Computed values

| crystal | symmetry | theory | lowest Γ-point phonon frequency excluding acoustic modes (imaginary reported as negative) [cm^-1] |
|---|---|---|---|
| CuTi | #187 | BLYP | 104.5 |